First-principles data

bare Au(111), ordered monolayer of the carboxylic acid C13H23F3O2 (R-COOH → RCOO* + ½ H2, R = 12,12,12-trifluorododecyl), 4.58 molecules per nm², 1 per cell
functional: r2SCAN+rVV10 on rev-vdW-DF2 geometries
remark: not checked against measurements; without the herringbone reconstruction
monolayer formation energy per molecule from the uncoated substrate and the vapor (negative values favorable): -0.84 eV
surface work function prior to functionalisation: 5.25 eV

hydroxylated rutile SnO2(110), with 4.7 terminal OH and 4.7 bridging OH per nm², ordered monolayer of the silanetriol C10H7F17O3Si (O-H* + R-Si(OH)3 → O-Si(OH)2R* + H2O, R = 1H,1H,2H,2H-perfluorodecyl), packing density 3.11 molecules/nm², 2 per supercell
functional: optB88-vdW on rev-vdW-DF2 geometries
remark: not checked against measurements; sensitive to the slab's thickness; the silanes aren't cross-linked
monolayer formation energy per molecule from the uncoated substrate and the vapor (negative values favorable): -1.74 eV

unfunctionalized TiN(100), ordered monolayer of the alcohol C18H38O (R-OH → RO* + ½ H2, R = octadecyl), packing density 4.48 molecules/nm², 2 per supercell
functional: rev-vdW-DF2
remark: not checked against measurements
monolayer formation energy per molecule from the uncoated substrate and the vapor (negative values favorable): -2.75 eV
grafting energy per unit area from the vapour onto the ungrafted surface (negative = favourable): -12.4 eV/nm²
surface work function prior to functionalisation: 3.19 eV

unfunctionalized RuAl(110), ordered monolayer of the sulfonic acid C12H26O3S (R-SO3H → RSO3* + ½ H2, R = dodecyl), packing density 3.99 molecules/nm², 1 per supercell
functional: optB88-vdW on rev-vdW-DF2 geometries
remark: not checked against measurements; r2SCAN+rVV10's magnetism here may be an artefact
monolayer formation energy per molecule from the uncoated substrate and the vapor (negative values favorable): -3.00 eV

bare Cu(110), ordered monolayer of the amine C6H7N (R-NH2 → RNH2*, R = phenyl), 4.46 molecules per nm², 2 per cell
functional: rev-vdW-DF2
remark: not checked against measurements; a thicker slab binds a little more weakly
monolayer formation energy per molecule from the uncoated substrate and the vapor (negative values favorable): -0.97 eV
grafting energy per unit area from the vapour onto the ungrafted surface (negative = favourable): -4.3 eV/nm²

bare rutile TiO₂(110), ordered monolayer of the carboxylic acid C13H10O2 (R-COOH → RCOO* + H*, R = biphenyl-4-yl, H* on a surface anion), packing density 2.61 molecules/nm², 1 per supercell
functional: BEEF-vdW on rev-vdW-DF2 geometries
remark: not checked against measurements; sensitive to the slab's thickness
monolayer formation energy per molecule from the uncoated substrate and the vapor (negative values favorable): -1.62 eV

clean β-Ga₂O₃(010), ordered monolayer of C6H6O (R-OH → RO* + H*, R = phenyl, H* on a surface anion), packing density 4.37 molecules/nm², 3 per supercell
functional: BEEF-vdW on rev-vdW-DF2 geometries
remark: not checked against measurements; the uncoated surface has a lower, rebuilt form
monolayer formation energy per molecule from the uncoated substrate and the vapor (negative values favorable): -1.65 eV

unmodified tungsten (110), ordered monolayer of the thiol C18H38S (R-SH → RS* + ½ H2, R = octadecyl), packing density 3.54 molecules/nm², 1 per supercell
functional: rev-vdW-DF2
remark: not checked against measurements
monolayer formation energy per molecule from the uncoated substrate and the vapor (negative values favorable): -3.86 eV
grafting energy per unit area from the vapour onto the ungrafted surface (negative = favourable): -13.7 eV/nm²
surface work function prior to functionalisation: 5.07 eV

unmodified aluminum (111), ordered monolayer of the thiol C11H24OS (R-SH → RS* + ½ H2, R = 11-hydroxyundecyl), packing density 4.84 molecules/nm², 1 per supercell
functional: BEEF-vdW on rev-vdW-DF2 geometries
remark: not checked against measurements; a thicker slab binds a little more weakly
monolayer formation energy per molecule from the uncoated substrate and the vapor (negative values favorable): -1.61 eV

bare WC(0001), ending in W, ordered monolayer of the amine C12H27N (R-NH2 → RNH2*, R = dodecyl), packing density 3.9 molecules/nm², 2 per supercell
functional: BEEF-vdW on rev-vdW-DF2 geometries
remark: not checked against measurements
monolayer formation energy per molecule from the uncoated substrate and the vapor (negative values favorable): -1.49 eV
surface work function prior to functionalisation: 5.11 eV

bare Ru(0001), ordered monolayer of the amine C10H6F17N (R-NH2 → RNH2*, R = 1H,1H,2H,2H-perfluorodecyl), 3.17 molecules per nm², 2 per cell
functional: r2SCAN+rVV10 on rev-vdW-DF2 geometries
remark: not checked against measurements
monolayer formation energy per molecule from the uncoated substrate and the vapor (negative values favorable): -2.11 eV
surface work function prior to functionalisation: 5.18 eV

clean monoclinic ZrO₂(1̄11), ordered monolayer of the phosphonic acid C6H2F5O3P (R-PO(OH)2 → RPO3H* + H*, R = pentafluorophenyl, H* on a surface anion), packing density 2.25 molecules/nm², 1 per supercell
functional: optB88-vdW on rev-vdW-DF2 geometries
remark: not checked against measurements; protons moved, so the layer isn't quite the equation's product
monolayer formation energy per molecule from the uncoated substrate and the vapor (negative values favorable): -3.92 eV

hexagonal La₂O₃, clean (0001) surface, ordered monolayer of the carboxylic acid C11H5F17O2 (R-COOH → RCOO* + H*, R = 1H,1H,2H,2H-perfluorodecyl, H* on a surface anion), packing density 3.74 molecules/nm², 2 per supercell
functional: optB88-vdW on rev-vdW-DF2 geometries
remark: not checked against measurements; includes a rearrangement of the surface
monolayer formation energy per molecule from the uncoated substrate and the vapor (negative values favorable): -3.22 eV

unfunctionalized AlN(101̄0), ordered monolayer of the phosphonic acid C10H6F17O3P (R-PO(OH)2 → RPO3H* + H*, R = 1H,1H,2H,2H-perfluorodecyl, H* on a surface anion), packing density 2.16 molecules/nm², 1 per supercell
functional: r2SCAN+rVV10 on rev-vdW-DF2 geometries
remark: not checked against measurements; protons moved, so the layer isn't quite the equation's product
monolayer formation energy per molecule from the uncoated substrate and the vapor (negative values favorable): -7.79 eV

pristine (101̄0) surface of wurtzite ZnO, ordered monolayer of the thiol C11H22S (R-SH → RS* + H*, R = undec-10-enyl, H* on a surface anion), packing density 3.98 molecules/nm², 2 per supercell
functional: rev-vdW-DF2
remark: not checked against measurements
monolayer formation energy per molecule from the uncoated substrate and the vapor (negative values favorable): -2.63 eV
grafting energy per unit area from the vapour onto the ungrafted surface (negative = favourable): -10.5 eV/nm²

unfunctionalized RuO₂(110), ordered monolayer of the thiol C18H38S (R-SH → RS* + H*, R = octadecyl, H* on a surface anion), packing density 3.4 molecules/nm², 2 per supercell
functional: rev-vdW-DF2
remark: not checked against measurements; r2SCAN+rVV10's magnetism here may be an artefact; without spin, though the layer may be magnetic
monolayer formation energy per molecule from the uncoated substrate and the vapor (negative values favorable): -3.48 eV
grafting energy per unit area from the vapour onto the ungrafted surface (negative = favourable): -11.8 eV/nm²